DFT results

Task: estimate the DFT-r2SCAN result for the Ta-Co-Rh compound Ta₂Co₃Rh₃ (Pmmm, orthorhombic).
Answer: mean interband ε″ (800–2500 nm) 24

Task: estimate the DFT-r2SCAN result for ScAm2NbO7 (Imma).
Answer: modulus of the Am atomic spin moment with SO coupling 5.20 μB and net spin moment μS from a spin-orbit calculation 11.70 μB per formula unit

Task: estimate the r2SCAN+rVV10 result for Rb3LaPu2S6 (C2/m).
Answer: calculated bandgap 0.74 eV

Task: estimate the DFT-r2SCAN result for the Y-Ag-Al compound YAgAl (Pnma, orthorhombic).
Answer: DOS at EF 0.51 per eV per atom

Task: estimate the DFT-r2SCAN result for the calcium magnesium iridium germanide CaMgIrGe₂ (I4̄m2, tetragonal).
Answer: density of states at the Fermi level with spin-orbit coupling 0.60 per eV per atom

Q: What does DFT-r2SCAN give for LiPbP₃O₉ (P1̄, triclinic)?
A: The elastic constant C24 is -5.2 GPa, the elastic constant C25 is 0.7 GPa, the elastic constant C26 is -1.2 GPa, the elastic constant C34 is -6.7 GPa, the elastic constant C35 is 11.1 GPa and the elastic constant C36 is 3.6 GPa.

Q: What does r2SCAN+rVV10 give for C₆H₇ClIN (Pca2₁, orthorhombic)?
A: The average partial charge on carbon by Bader partitioning is 0.00 e, the average partial charge on hydrogen by Bader partitioning is 0.26 e, the average partial charge on nitrogen by Bader partitioning is -1.21 e, the average partial charge on iodine by Bader partitioning is 0.14 e and the average partial charge on chlorine by Bader partitioning is -0.74 e.

Q: What does r2SCAN shifted to the HSE06 gap give for the cesium potassium mercury fluoride CsK₂HgF₆ (P2₁/c, monoclinic)?
A: The refractive index at 589 nm at 54° to the c axis is 1.62, the RI at 589 nm (along b) is 1.69 and the 589 nm refractive index along an indicatrix axis inclined at 21° to a is 1.77.

Task: estimate the DFT-r2SCAN result for the iron tin antimonide Fe₄SnSb₁₂ (Im3̄, cubic).
Answer: per-atom electron population of the occupied Fe(3d) states 6.9, mean energy of the filled iron 3d states measured from the Fermi level -2.00 eV, per-atom electron population of the occupied Sn(5s) states 1.9, mean energy of the filled tin 5s states measured from the Fermi level -6.57 eV, per-atom electron population of the occupied Sn(5p) states 2.0 and mean energy of the filled tin 5p states measured from the Fermi level -3.72 eV

Q: What does DFT-r2SCAN give for TiRhAl (P-62m)?
A: The volume per atom is 15.0 Å³/atom.

Q: What does DFT-r2SCAN give for the strontium aluminum germanide Sr₂Al₃Ge (Pmm2, orthorhombic)?
A: The modulus of rigidity is 38.6 GPa, the Young's modulus is 91.0 GPa, the ν is 0.18, the theoretical density is 3.38 g/cm³, the bulk modulus −V(∂P/∂V) is 45.1 GPa and the universal anisotropic index is 0.42.

Task: estimate the r2SCAN+rVV10 result for the Sr-Pd-Bi compound SrPdBi (P6₃/mmc, hexagonal).
Answer: average volume of strontium atoms by Bader partitioning 20.4 Å³, average volume of palladium atoms by Bader partitioning 28.0 Å³ and average volume of bismuth atoms by Bader partitioning 36.5 Å³